First-principles data

An ordered monolayer of the alkyne C8H6 (R-C≡CH → RCC* + ½ H2, R = phenyl) on unmodified iridium (111) (3.93 molecules per nm², 2 per cell) was studied in rev-vdW-DF2 (remark: this kind of calculation missed its lab check; such tilts were far too large), where its tail tilt ⟨θ⟩ from the surface normal equals 20.5 deg.